When CdZnGeS4 (space group Imma) is calculated with GGA-PBE (remark: doubtful), the Hill-averaged shear modulus GH is 21.86 GPa, the Hill-averaged Young's modulus is 59.19 GPa, the Voigt-Reuss-Hill Poisson ratio ν_VRH is 0.354, the longitudinal wave speed cL in a polycrystal is 4.735 km s⁻¹, the aggregate shear-wave velocity VS is 2.253 km s⁻¹ and the θD^el is 274.1 K.
We ran GGA-PBE on Na3WMo2O6 (space group C2/m) and found that its Hill-averaged shear modulus GH is 89.91 GPa and its Hill-averaged Young's modulus is 224.5 GPa.